First-principles data

1. cobalt(0001)/magnesium tungstate (010): r2SCAN+rVV10 (remark: this method failed a lab check: a work of adhesion's change between two substrates) work of separation 0.800 J/m², work of adhesion (at most twice the metal's surface energy) 0.804 J/m², contact angle 133 degrees
2. TaFeSi (Pnma, orthorhombic): r²SCAN density 10.77 g/cm³, energy above competing phases -64 meV/atom, cohesive energy 6.27 eV/atom, states at Fermi level 0.57 per eV per atom
3. Fe3Al2Si4(010) [Cmcm] on top of aluminum(111) [Fm-3m]: r2SCAN+rVV10 work of separation 2.34 J/m², shortest distance across 2.36 Å, contact potential -0.0630 eV
4. terbium(10-10) [P6_3/mmc] on top of Ba2ZrO4(001) [I4/mmm]: r2SCAN+rVV10 shortest distance across 2.19 Å, interface dipole 2.99 eV
5. Fm-3m Ca(100) on P21/m ZrSe3(001): r2SCAN+rVV10 shortest distance across 2.86 Å, interface dipole -1.91 eV
6. palladium(111) [Fm-3m] on top of cadmium sulfide (111)A [F-43m]: r2SCAN+rVV10 (remark: this method failed a lab check: work of separation) work of separation 1.94 J/m²
7. 2D heterostructure magnesium chloride/zirconium disulfide: r2SCAN+rVV10 with HSE06 band edges electron barrier from the lower sheet into the upper 3.28 eV
8. CoGa3(001) [P4_2/mnm]/Cu2CdGeTe4(001) [I-42m] interface: r2SCAN+rVV10 with HSE06 band edges (remark: this method failed a lab check: a barrier's change between two metals on one substrate) electron barrier 0.348 eV, hole barrier 0.177 eV
9. C2/m Al2O3(100) on Pm-3m BaSnO3(100): r2SCAN+rVV10 work of separation 2.20 J/m², shortest distance across 1.93 Å, interface dipole 0.748 eV
10. titanium monosilicide (001) [Pnma] on top of sodium oxide (110) [Fm-3m]: r2SCAN+rVV10 (remark: this method failed a lab check: work of separation) work of separation 1.63 J/m²
11. Cmcm ScGe(010) on I-42d CuAlS2(110): r2SCAN+rVV10 (remark: this method failed a lab check: work of separation) work of separation 1.31 J/m²
12. nickel(001)/K-terminated potassium magnesium fluoride (001): r2SCAN+rVV10 spacing 3.04 Å
13. Pm-3m RbCaF3(100) on P63/mmc GaSe(0001): r2SCAN+rVV10 work of separation 0.253 J/m², shortest distance across 3.14 Å, interface dipole -0.207 eV
14. Sc2O (I41/amd): r²SCAN density 3.78 g/cm³, energy above competing phases 0 meV/atom, cohesive energy 5.77 eV/atom, states at Fermi level 0.50 per eV per atom
15. tin(100) [I4_1/amd] on top of Ni3Sn4(001) [C2/m], lattice match 3: r2SCAN+rVV10 work of separation 1.33 J/m², shortest distance across 2.55 Å, contact potential -0.369 eV
16. CdBr2 on ZrSSe: r2SCAN+rVV10 with HSE06 band edges electron barrier from the lower sheet into the upper 1.43 eV
17. I41/amd Sn(100) on R-3m Sb2Te3(0001), fit 2: r2SCAN+rVV10 shortest distance across 3.33 Å, interface dipole -0.246 eV
18. aluminum phosphide (110) [F-43m] on top of germanium monosulfide (100) [Pnma]: r2SCAN+rVV10 work of separation 0.424 J/m², shortest distance across 2.37 Å, interface dipole 0.748 eV
19. BST50(100) [I4mm] [perovskite (110)] on top of cadmium telluride (110) [F-43m]: r2SCAN+rVV10 with HSE06 band edges valence offset (film less substrate) -2.29 eV, conduction offset (film less substrate) -0.277 eV
20. trinickel silicide (100) [Pm-3m] on top of magnesium niobate (010) [Pbcn], lattice match 2: r2SCAN+rVV10 (remark: this method failed a lab check: work of separation) work of separation 1.78 J/m²
21. SbI3 on Bi2Te3: r2SCAN+rVV10 binding energy 10.9 meV/Å², spacing 3.63 Å, interface dipole -0.0353 eV
22. beryllium telluride (100) [F-43m] on top of barium oxide (100) [Fm-3m], lattice match 2: r2SCAN+rVV10 with HSE06 band edges valence offset (film less substrate) 2.44 eV, conduction offset (film less substrate) 1.60 eV
23. Fm-3m Al(110) on F-43m VFeSb(100), fit 4: r2SCAN+rVV10 (remark: this method failed a lab check: work of separation) work of separation 2.76 J/m²
24. silver(100) [Fm-3m] on top of lead zirconate (001) [Pbam]: r2SCAN+rVV10 (remark: this method failed a lab check: work of separation) work of separation 1.05 J/m²
25. vanadium dihydride (111) [Fm-3m] on top of zinc silicon arsenide (110) [I-42d]: r2SCAN+rVV10 (remark: this method failed a lab check: work of separation) work of separation 1.19 J/m²
26. beryllium telluride (110) [F-43m] on top of gallium oxide (100) [C2/m], lattice match 2: r2SCAN+rVV10 work of separation 0.401 J/m², shortest distance across 1.60 Å, interface dipole 0.647 eV
27. lead selenide (100) [Fm-3m] on top of zinc selenide (110) [F-43m]: r2SCAN+rVV10 work of separation 0.307 J/m², shortest distance across 2.50 Å, interface dipole -0.587 eV
28. indium(110) [I4/mmm]/indium(I) iodide (010) [Cmcm] interface: r2SCAN+rVV10 with HSE06 band edges (remark: this method failed a lab check: a barrier's change between two metals on one substrate) electron barrier 0.919 eV, hole barrier 0.497 eV
29. zinc/Ga2AsP(110): r²SCAN interface energy 0.761 J/m²
30. In0.625Ga0.375As/In0.3125Al0.5625Ga0.125Sb heterojunction, coherently strained to (001)-oriented GaSb: HSE06 with spin–orbit coupling electron barrier from the first layer into the second 1.35 eV, hole barrier from the first layer into the second -0.357 eV, theoretical first layer's gap 0.168 eV, theoretical second layer's gap 1.16 eV
31. iridium/InAlP2(001): r2SCAN with HSE06 band edges (remark: this method failed a lab check: a barrier's change between two contacts on one III–V crystal; this method failed a lab check: a barrier's change between two nitrides or other such compounds on Si or Ge) electron barrier 1.28 eV, hole barrier 0.953 eV
32. CaGa4O7(110) [C2/c] on top of Ge4As2Te7(0001) [R-3m]: r2SCAN+rVV10 work of separation 0.541 J/m², shortest distance across 2.56 Å, interface dipole 0.583 eV